r²SCAN+rVV10 gives the reaction Ga* + AlCl3(g) → [1 Al in Ga's place]* + GaCl3(g) at a top Ga atom (originally bonded to 3 O) on pristine β-Ga2O3(010) (A = 1.37 nm² per surface cell) (remark: not checked against measurements; the surface is metastable, as it has a lower form) a reaction energy of the conversion of -1.15 eV. ωB97M-V//r²SCAN+rVV10 gives the reaction Al* + SiF4(g) → [1 Si in Al's place, with 1 F adsorbed]* + AlF3(g) at a top Al atom (originally bonded to 3 O) on clean α-Al2O3(0001) surface (A = 1.37 nm² per surface cell) (remark: not checked against measurements) a reaction energy of the conversion of -0.84 eV. ωB97M-V//r²SCAN+rVV10 gives the reaction Hf* + 2 BCl3(g) → [2 B in Hf's place, with 2 Cl adsorbed]* + HfCl4(g) at a top Hf atom (originally bonded to 6 O) on bare monoclinic HfO2(-111) (1.31 nm² cell) (remark: not checked against measurements) a reaction energy of the conversion of -4.85 eV. r²SCAN+rVV10 gives the reaction Ti* + SiF4(g) → [1 Si in Ti's place]* + TiF4(g) at a top Ti atom (originally bonded to 5 O) on bare rutile TiO2(110) (1.15 nm² cell) (remark: not checked against measurements; sensitive to the slab's thickness) a reaction energy of the conversion of 1.15 eV. r²SCAN+rVV10 predicts that the reaction Mn* + Zn(CH3)2(g) → [1 Zn in Mn's place]* + Mn(CH3)2(g) at a top Mn atom (originally bonded to 5 O) on clean MnO(100) (A = 1.35 nm² per surface cell) (remark: not checked against measurements) has a reaction energy of the conversion of 2.16 eV. ωB97M-V//r²SCAN+rVV10 gives the reaction Mg* + GeCl4(g) → [1 Ge in Mg's place, with 2 Cl adsorbed]* + MgCl2(g) at a top Mg atom (originally bonded to 5 O) on clean MgO(100) (A = 1.41 nm² per surface cell) (remark: not checked against measurements) a reaction energy of the conversion of 0.44 eV. HSE06-D3(BJ)//r²SCAN+rVV10 predicts that the reaction Zn* + NbCl5(g) → [1 Nb in Zn's place, with 3 Cl adsorbed]* + ZnCl2(g) at a top Zn atom (originally bonded to 3 O) on bare wz-ZnO(10-10) (A = 1.34 nm² per surface cell) (remark: not checked against measurements) has a reaction energy of the conversion of -4.31 eV. HSE06-D3(BJ)//r²SCAN+rVV10 gives the reaction Sn* + TiF4(g) → [1 Ti in Sn's place]* + SnF4(g) at a top Sn atom (originally bonded to 5 O) on bare (110) surface of rutile SnO2 (A = 1.29 nm² per surface cell) (remark: not checked against measurements; sensitive to the slab's thickness) a reaction energy of the conversion of 1.70 eV. HSE06-D3(BJ)//r²SCAN+rVV10 gives the reaction Zr* + TiF4(g) → [1 Ti in Zr's place]* + ZrF4(g) at a top Zr atom (originally bonded to 6 O) on clean monoclinic ZrO2(-111) surface (A = 1.33 nm² per surface cell) (remark: not checked against measurements) a reaction energy of the conversion of 0.80 eV. r²SCAN+rVV10 predicts that the reaction Ni* + AlCl3(g) → [1 Al in Ni's place, with 1 Cl adsorbed]* + NiCl2(g) at a top Ni atom (originally bonded to 5 O) on clean NiO(100) (A = 1.38 nm² per surface cell) (remark: not checked against measurements) has a reaction energy of the conversion of -0.94 eV. ωB97M-V//r²SCAN+rVV10 predicts that the reaction In* + Al(C2H5)3(g) → [1 Al in In's place]* + In(C2H5)3(g) at a top In atom (originally bonded to 5 O) on pristine bixbyite In2O3(111) surface (A = 1.78 nm² per surface cell) (remark: not checked against measurements) has a reaction energy of the conversion of -1.65 eV. ωB97M-V//r²SCAN+rVV10 gives the reaction Ca* + B(CH3)3(g) → [1 B in Ca's place, with 1 CH3 adsorbed]* + Ca(CH3)2(g) at a top Ca atom (originally bonded to 5 O) on clean CaO(100) (A = 1.37 nm² per surface cell) (remark: not checked against measurements) a reaction energy of the conversion of 4.67 eV.